Computed values

HSE06 on r²SCAN geometries run on low-density a-InGaZnO4 model with ρ = 4.75 g·cm⁻³, O atom (bonded to 3 In at 2.08 to 2.11 Å), defect-free, melt-quenched sample 6 (remark: such values missed their lab check; a learned potential made the glass) finished: NQCC C_Q for ¹⁷O = 4.42 MHz